Simulation summary

Neutral V$_\text{La}$ in LaOH (#166) (24-atom supercell, referenced to the pure elements) was studied in r2SCAN, where its E$_{form}$ equals 11.70 eV.
Neutral P$_\text{Ga}$ in rock-salt GaP (Ga-rich limit, 32-atom supercell) was studied in PET-OMAD-S (machine-learned potential), where its E$_{form}$ equals 0.26 eV.
Neutral H$_\text{i}$ in La$_2$WO$_6$ (#14) (36-atom supercell, referenced to the pure elements) was studied in HSE06, where its E$_{form}$ equals 0.57 eV.
Within r²SCAN+D3(BJ)-ATM, a neutral Hf vacancy in Sc2HfSiO7 (Cm) (44-atom cell, from the pure elements) is found to have an E$_{form}$ of 17.26 eV.
Within r2SCAN, neutral V$_\text{Au}$ (site 3 of 3) in Au$_5$Ag (#123) (Ag-rich limit, 24-atom supercell) is found to have an E$_{form}$ of 0.61 eV.
Within optB88-vdW, neutral Au$_\text{Mg}$ in SrMg$_2$YAu$_4$ (#166) (32-atom supercell, referenced to the pure elements) (remark: doubtful: it includes the strain energy of another functional's geometry) is found to have an E$_{form}$ of 0.11 eV.
Within LDA, neutral N$_\text{i}$ in Mg$_9$In$_2$Al (#123) (48-atom supercell, referenced to the pure elements) (remark: doubtful: it includes the strain energy of another functional's geometry) is found to have an E$_{form}$ of -1.25 eV.
Within MACE-MPA-0 (machine-learned potential), neutral O$_\text{i}$ in ScHf$_3$N$_2$ (#164) (36-atom supercell, referenced to the pure elements) is found to have an E$_{form}$ of -4.92 eV.
Neutral V$_\text{Ru}$ in TaRu$_2$Fe (#225) (32-atom supercell, referenced to the pure elements) was studied in MACE-MPA-0 (machine-learned potential), where its E$_{form}$ equals 1.83 eV.
Within r2SCAN, a neutral P-on-As antisite (site 3 of 4) in In7PAs4Sb2 (P1) (28-atom cell, from the pure elements) is found to have an E$_{form}$ of 0.10 eV.
Within HSE06, neutral V$_\text{Se}$ in Fr$_4$TiSe$_4$ (#121) (36-atom supercell, referenced to the pure elements) (remark: doubtful: it includes the strain energy of another functional's geometry) is found to have an E$_{form}$ of 3.71 eV.
Within HSE06, neutral V$_\text{N}$ (site 1 of 3) in Ta$_3$W$_2$N$_5$ (#187) (40-atom supercell, referenced to the pure elements) (remark: doubtful: it includes the strain energy of another functional's geometry) is found to have an E$_{form}$ of 0.96 eV.